RbHgClF₂ in P4/mmm, No. 123 was studied in r²SCAN, where its quadrupole coupling size (Hg) equals 35.9 MHz and its highest NQR line (Hg) equals 18.0 MHz.
Within r²SCAN, the 197Au Mössbauer effect in LaAgAu₂Al₂ intermetallic in P3̄m1, No. 164 is found to have a quadrupole splitting (Au) of 0.72 mm/s, a field gradient Vzz (Au) of 6.77 ×10²¹ V/m² and a field gradient's asymmetry (Au) of 0.00.
La₂Ir₂Si (lanthanum iridium silicide) in C2/c, No. 15 was studied in r²SCAN, where its field gradient Vzz (Ir) equals 44.1 ×10²¹ V/m² and its field gradient's asymmetry (Ir) equals 0.41.
V₂NiRh₅ intermetallic in I4/mmm, No. 139 was studied in r2SCAN+SOC, where its orbital moments (spins along a, Ni) equals 0.029 μB.
Ti₃CBi in Cmcm, No. 63 was studied in r²SCAN, where its lowest plasmon equals 16.76 eV and its width of hyperbolic range equals 0.00 eV.
Within r2SCAN+SOC, ZrTi₂Zn₉ intermetallic in R3̄m, No. 166 is found to have a magnetic anisotropy constant of -0.050 MJ/m³ and a magnetic anisotropy energy of -0.028 meV per magnetic atom.
Fe₂CoAlC (iron cobalt aluminum carbide) in P4/mmm, No. 123 was studied in r2SCAN+SOC, where its magnetic anisotropy constant equals 0.66 MJ/m³ and its magnetic anisotropy energy equals 0.074 meV per magnetic atom.
Electrons in the conduction band of W₃MoSe₄S₄ in P6̄m2, No. 187 was studied in HSE06+SOC, where its highest power factor over relaxation time (with a coefficient of at least 100 microvolt per K, 600 K) equals 18 ×10¹⁰ W/(m K² s) and its highest power factor over relaxation time (with a coefficient of at least 100 microvolt per K, 900 K) equals 36 ×10¹⁰ W/(m K² s).